CuMg2InS4 (I-42m), Al on Mg's site, in the growth that favours it most / r2SCAN with HSE06 band edges (remark: further charges may be stable) / formation energy with Fermi level in mid gap 0.00 eV
germanium monoxide (Pca21, #29), substitutional gallium on the germanium site, in the growth limit that most favours this defect / r2SCAN+rVV10 with HSE06 band edges (remark: further charges may be stable) / formation energy with Fermi level in mid gap 0.77 eV
ordered Cd0.5Zn0.5Te (P-4m2, #115), substitutional aluminum on the zinc site, in the growth limit that most favours this defect / r2SCAN+rVV10 with HSE06 band edges / formation energy with Fermi level in mid gap 0.04 eV
BaWTeO5F2 (P21/c, #14), substitutional sulfur on the fluorine site, at (0.0, 0.67, 0.97), Wyckoff 4e, for the growth condition that minimizes the defect's E_f / r2SCAN with HSE06 band edges (remark: further charges may be stable) / formation energy with Fermi level in mid gap 3.64 eV
feldspar-type SrGa2Si2O8, gallium-on-strontium antisite, in the growth limit that most favours this defect / r2SCAN with HSE06 band edges / formation energy with Fermi level in mid gap 2.47 eV
rock salt strontium telluride, substitutional yttrium on the strontium site, in the growth limit that most favours this defect / r2SCAN+rVV10 with HSE06 band edges (remark: further charges may be stable) / formation energy with Fermi level in mid gap -0.60 eV
Ga2GeO5 (Pnnm), O vacancy, site 4g at 0.07 0.14 0, in the growth that favours it most / r2SCAN with HSE06 band edges (remark: further charges may be stable; The perfect crystal gains by a distortion that a defect or a carrier set off in another calculation, so it is probably unstable at 0 K, and these numbers are for the undistorted form) / formation energy with Fermi level in mid gap 0.36 eV
Ca3AsN (Pnma), interstitial H, in the growth that favours it most / r2SCAN with HSE06 band edges / formation energy with Fermi level in mid gap 0.69 eV